Simulation summary

We ran rev-vdW-DF2 on splitting of Al(CH3)I2* into co-products AlI2* and CH3* on the (111) face of molybdenum (remark: this method missed its lab check) and found that its activation barrier from the adsorbed reactant is 0.52 eV and its energy of the transition state relative to the gas-phase reactant is -3.52 eV.

When the reaction COOH* → CO* + OH* on Ru(0001) is calculated with optB88-vdW//rev-vdW-DF2 (remark: the same calculation in rev-vdW-DF2 missed its lab check), the activation barrier from the adsorbed reactant is 0.40 eV.

When dissociation of adsorbed NHNH into 2 adsorbed NH on Rh(111) is calculated with rev-vdW-DF2 (remark: this method missed its lab check), the activation barrier from the adsorbed reactant is 0.78 eV and the energy of the transition state relative to the gas-phase reactant is -1.23 eV.

We ran RPBE//rev-vdW-DF2 on the surface reaction OSiO_ads → SiO_ads + O_ads on single-crystal Ir(211) and found that its activation barrier from the adsorbed reactant is 1.23 eV.

We ran rev-vdW-DF2 on MoO2* → MoO* + O* on the Mo/Si-terminated (110) surface of tetragonal MoSi2 (remark: this method missed its lab check) and found that its activation barrier from the adsorbed reactant is 1.41 eV.

We ran RPBE//rev-vdW-DF2 on the dissociation of adsorbed SiClI2 into adsorbed SiI2 and adsorbed Cl on the Si-terminated (021) surface of C49-TiSi2 (indexed with a < c < b) (remark: the surface itself rearranges; an adsorbate has partly split; the barrier may be far too high, as the path may not begin at the reactant's lowest pose) and found that its activation barrier from the adsorbed reactant is 0.37 eV.